Computed values

DFT-PBEsol predicts that Cd₂Hg₂S₃Se (112̄0) in P3m1, No. 156 (8.5 Å thin film) (remark: doubtful: it includes the strain energy of another functional's geometry) has a specific surface energy of 0.32 J/m².